DFT results

1. KLiWO4 (lithium potassium tungstate) (space group I-4): HSE06 formation energy -2.3 eV/atom
2. Gd3ScO (space group Pm-3m): SevenNet-0 (machine-learned potential) (remark: not the ground state) formation energy -1.2 eV/atom
3. Au2BrI (space group P42cm): HSE06+D3(BJ) (remark: doubtful: it relaxed to a cell whose proportions differ from the given one's by over 8%) formation energy -0.2 eV/atom
4. HfZrLiZn (space group P4mm): r2SCAN volume 18 Å³/atom
5. rock-salt cadmium sulphide, +3% (111) biaxial strain: MACE-MPA-0 (machine-learned potential) energy relative to the unstrained cell 12.72 meV/atom, mean in-plane stress, positive in tension 3.155 GPa
6. RhIn2 (space group Cmc21): PBEsol volume 22 Å³/atom
7. Zr2PSe2 (space group C2/m): rVV10 density of states within about 0.4 eV of the Fermi level 0.340 states/eV per atom, highest zone-centre vibration of the computed cell 353.6 cm⁻¹
8. Sr2TiSnO6 (space group C2/m): PBEsol static dielectric constant 32
9. ZnSn2C3N6 (space group C2/m), pressure: 16 GPa: PET-MAD-S 1.6 (machine-learned potential) volume 11 Å³/atom
10. Mg3Cu2Zn (space group Cmmm): PBEsol formation energy -0.1 eV/atom
11. RaZrO3 (space group Pm-3m): r2SCAN (remark: without LO-TO splitting) highest zone-center phonon 452 cm-1
12. Cu3GeN (space group Pm-3m): r2SCAN formation energy 0.4 eV/atom